At the r²SCAN level, ZrNb4S8 (P63/mmc) shows a plasma frequency ωp of 0.40 eV, a Fermi velocity vF (rms) of 1.76 ×10⁵ m/s, an electrical resistivity times electron MFP of 730 ×10⁻¹⁶ Ω m², a lowest free-carrier plasma energy of 0.38 eV, a ħω_p (max) of 0.41 eV and a ρ0λ along the best axis of 694 ×10⁻¹⁶ Ω m². According to r2SCAN+rVV10 shifted to the HSE06 gap, C16H12BrNO5S (P-1) has a RI at 589 nm (26° from the c axis) of 1.74, a real part of the refractive index at 589 nm with the electric field 39° off the a axis of 1.80 and a refractive index for 589 nm light polarised at an angle of 10° to the b-axis of 2.00. At the r²SCAN level, SrLaN4 (C2) shows a strontium 4d density of states at the Fermi energy per eV per strontium atom of 0.15, a lanthanum 5d density of states at the Fermi energy per eV per lanthanum atom of 0.22, a lanthanum 4f density of states at the Fermi energy per eV per lanthanum atom of 0.23 and a nitrogen 2p density of states at the Fermi energy per eV per nitrogen atom of 0.55. According to r²SCAN, Cu2Ge (P4/nmm) has a compression modulus of 122 GPa. According to r2SCAN+rVV10, AgSn2Sb (R-3m, No. 166) has an enthalpy of formation of 0.11 eV per atom. According to r2SCAN with spin–orbit coupling, C8H12O6P2 (P2_1/c, No. 14) has a r²SCAN bandgap including SOC of 4.72 eV. According to r²SCAN, Ag6Zn6Bi (Immm, No. 71) has a R at λ = 450 nm of 73 %, a R at λ = 550 nm of 72 %, a R at λ = 633 nm of 73 % and a R at λ = 650 nm of 73 %. At the r2SCAN+U level, CaMn4O8 (R-3m, No. 166) shows a D(EF) of 0.17 per eV per atom. According to r²SCAN, MgRhCu2 (F-43m, No. 216) has an avg. Bader vol. (Mg) of 5.0 Å3, an avg. Bader vol. (Rh) of 20.5 Å3 and an avg. Bader vol. (Cu) of 13.7 Å3. At the r2SCAN+rVV10 shifted to the HSE06 gap level, C6H2Br2ClF (P21/c) shows a real part of the refractive index at 589 nm with the electric field 15° off the a axis of 1.65, a RI at 589 nm (along b) of 1.99 and a RI at 589 nm (18° from the c axis) of 2.05. According to r2SCAN+rVV10, C18H20N6O10 (C2) has a band gap pressure coefficient of -70.3 meV/GPa, a theoretical band gap volume deformation potential of 1.13 eV, a theoretical logarithmic volume derivative of the minimum direct bandgap of 1.26 eV and a bulk modulus of 16.1 GPa. At the r²SCAN level, europium monosilicide (EuSi) (Cmcm, No. 63) shows an ε2 at 0.5 eV excluding the intraband (Drude) term of 22, an ε2 at 0.75 eV excluding the intraband (Drude) term of 17, an ε2 at 1 eV excluding the intraband (Drude) term of 13, an ε2 at 1.25 eV excluding the intraband (Drude) term of 11, an ε2 at 1.5 eV excluding the intraband (Drude) term of 8.4 and an ε2 at 2 eV excluding the intraband (Drude) term of 9.8. At the r²SCAN level, AgCrSnS3 (Cmcm, No. 63) shows a compression modulus of 57 GPa. At the r²SCAN level, Sr4YIn5 (P4/mmm, No. 123) shows a strontium 4d density of states at the Fermi energy per eV per strontium atom of 0.35, an yttrium 4d density of states at the Fermi energy per eV per yttrium atom of 0.74, an indium 5s density of states at the Fermi energy per eV per indium atom of 0.046 and an indium 5p density of states at the Fermi energy per eV per indium atom of 0.48. At the r²SCAN level, Hf2Ti4C3S3 (C2/c) shows a hafnium 5d density of states at the Fermi energy per eV per hafnium atom of 0.24, a titanium 3d density of states at the Fermi energy per eV per titanium atom of 0.49, a carbon 2p density of states at the Fermi energy per eV per carbon atom of 0.025 and a sulfur 3p density of states at the Fermi energy per eV per sulfur atom of 0.026. At the r²SCAN level, La3Rh8Sn (R3m) shows a plasma frequency ωp of 3.07 eV, a Fermi velocity vF (rms) of 3.06 ×10⁵ m/s, an electrical resistivity times electron MFP of 17.6 ×10⁻¹⁶ Ω m², a lowest free-carrier plasma energy of 2.69 eV, a ħω_p (max) of 3.24 eV and a ρ0λ along the best axis of 15.9 ×10⁻¹⁶ Ω m².